Calculated properties

Pt (space group Fm-3m), Br migration by the interstitial mechanism, at the highest saddle for diffusion in three dimensions, Br next to 8 Pt, host Pt displaced off the lattice sites by r2SCAN (remark: run without spin, though r2SCAN would give the crystal moments) → lower local-mode energy ħω_⊥ of bromine transverse to the path (frozen host) 26 meV, upper local-mode energy ħω_⊥ of bromine transverse to the path (frozen host) 40 meV
RuSi (space group Pm-3m), Br interstitial, alternative low-energy site, Br kicks out a host Si atom and occupies its site, coordinated by 8 Ru and 7 Si, 0.13 Å from the nearest ideal Si position, with host Si displaced off-lattice by r2SCAN → smallest ħω of the three localized Br modes in a rigid host lattice 20 meV, Br vibrational energy ħω (middle of three modes, frozen host lattice) 21 meV, energy of the highest of the three local vibrational modes of Br in a frozen host lattice 23 meV